First-principles data

formula	space group	system	theory	formation energy per atom [eV per atom]
K5Mo4SbO16	P1	no spin	r²SCAN	-2.13
BPd₆Y₂	Fm-3m	-	r²SCAN	-0.84
Rh₆SnU	P4/mmm	-	r²SCAN	-0.51
HgLaPt₄	Cmmm	-	r²SCAN	-0.72